We ran r²SCAN with HSE06 band edges on a nitrogen-on-oxygen substitution in Al4O8Ti [C2/m] (site 4i at 0.44 0 0.08) (remark: further charges may be stable) and found that its unpaired electrons (charge 0) is 1 and its unpaired electrons (charge -1) is 0.00.
We ran r²SCAN on a complex of a strontium-on-hafnium substitution and an aluminum-on-hafnium substitution in hafnia [Pca2_1] (remark: the host may rearrange around Al_Hf–Sr_Hf(+3); the host may rearrange around Al_Hf–Sr_Hf(0)) and found that its transition level above valence band (+3/0) is -0.25 eV.
We ran r²SCAN on a (110) slab of tilasite (AsCaFMgO4) (O termination above CaAsO) and found that its outer atoms move out from slab middle (O) is -0.58 Å.
When a (001) slab of Al2AsP [P-4m2] (a half-occupied layer of Al termination above P and, on the other side, a half-occupied layer of Al termination above As) is calculated with r²SCAN, the mean surface energy is 1.35 J/m², the empty surface states below conduction bottom is 0.30 eV and the mean tensile surface stress averaged over directions is -0.2 N/m.
When a (100) slab of As2BaPd2 [P4/mmm] (a half-occupied layer of PdAs2 termination above BaPd) is calculated with r²SCAN, the outer atoms move out from slab middle (Pd) is 0.09 Å and the outer atoms move out from slab middle (As) is -0.12 Å.
We ran r²SCAN on a (001) slab of Mg3MoN4 [Pmn2_1] (3 N termination above Mg3Mo and, on the other side, N termination above Mg3Mo) and found that its mean surface energy is 1.73 J/m² and its mean tensile surface stress averaged over directions is -1.3 N/m.
We ran r²SCAN with HSE06 band edges on an oxygen vacancy defect in dithorium oxide phosphate [Cmce] (site 4a at 0 0 0, in the growth that favours it most) and found that its formation energy with Fermi level in mid gap is 2.00 eV.
We ran r²SCAN+rVV10 on F6Ga2Np [P-3m1] and found that its computed band gap is 1.07 eV.